## YBi(BO₃)₂ [R3̄], n-type carriers
HSE06 + SOC results
thermopower at 900 K for a doping level of 1e+18 cm⁻³: -784 uV/K
thermopower at 900 K for a doping level of 1e+19 cm⁻³: -586 uV/K
thermopower at 900 K for a doping level of 1e+20 cm⁻³: -387 uV/K
thermopower at 900 K for a doping level of 1e+21 cm⁻³: -190 uV/K

## LaAu3Sc4O12 [Im-3]
r2SCAN meta-GGA results
effective longitudinal optical phonon frequency: 60 meV